r2SCAN+rVV10 run on InCl3/Co(0001), clean surface, associative (non-dissociative) adsorption at 1.19 nm⁻² (remark: at best metastable, as a reacted form is lower in r2SCAN+rVV10) finished: shortest bond from adsorbate In to surface Co = 2.67 Å, shortest bond from adsorbate Cl to surface Co = 2.50 Å, largest change in In-Cl bond length on adsorption = 0.216 Å
r2SCAN+rVV10 run on InMe3 adsorbed on bare CoSi2(111), ending in a Si-Co-Si trilayer, associative (non-dissociative) adsorption at 0.91 nm⁻² (remark: at best metastable, as a reacted form is lower in r2SCAN+rVV10) finished: shortest bond from adsorbate In to surface Co = 2.98 Å, largest change in In-C bond length on adsorption = 0.045 Å